{"formula": "NiAs-type FeN", "sg": "P63/mmc", "xc": "DFT-r2SCAN", "formation energy [eV/atom]": 0.02}
{"formula": "Ba2SiS4", "sg": "Pnma", "xc": "r2SCAN+rVV10", "formation energy [eV/atom]": -1.92}
{"formula": "OsTeU", "sg": "F-43m, cubic", "xc": "r2SCAN+rVV10", "formation energy [eV/atom]": -0.14}
{"formula": "Au3P6Si3Sn2", "sg": "I-43m, cubic", "xc": "DFT-r2SCAN", "formation energy [eV/atom]": -0.17}
{"formula": "BiMnO6Sb", "sg": "P312, trigonal", "xc": "r2SCAN+rVV10", "formation energy [eV/atom]": -1.75}
{"formula": "F3RhSn3", "sg": "R-3c, rhombohedral", "xc": "r2SCAN+rVV10", "formation energy [eV/atom]": -1.71}
{"formula": "Be3Te4Zn", "sg": "P-43m, cubic", "xc": "DFT-r2SCAN", "formation energy [eV/atom]": -0.47}
{"formula": "InSbTe", "sg": "Pnma", "xc": "rev-vdW-DF2", "formation energy [eV/atom]": -0.17}
{"formula": "N9Ta3Ti5", "sg": "P1, triclinic", "xc": "DFT-r2SCAN", "formation energy [eV/atom]": -1.66}
{"formula": "Bi2Ti2O7", "sg": "Ima2", "xc": "r2SCAN+rVV10", "formation energy [eV/atom]": -2.48}
{"formula": "BaRu2O4", "sg": "Pmmn", "xc": "DFT-r2SCAN", "formation energy [eV/atom]": -1.52}
{"formula": "O6PoTi2", "sg": "Pnma, orthorhombic", "xc": "DFT-HSE06", "formation energy [eV/atom]": -2.43}
{"formula": "SrGeO3", "sg": "Pm-3m", "xc": "DFT-r2SCAN", "formation energy [eV/atom]": -2.44}
{"formula": "LiBe2BO4", "sg": "I-42m", "xc": "DFT-r2SCAN", "formation energy [eV/atom]": -2.73}
{"formula": "RbCrVO3F3", "sg": "Pnma", "xc": "r2SCAN+U", "formation energy [eV/atom]": -2.74}
{"formula": "Bi2InRh3", "sg": "P63/mcm, hexagonal", "xc": "rev-vdW-DF2", "formation energy [eV/atom]": -0.09}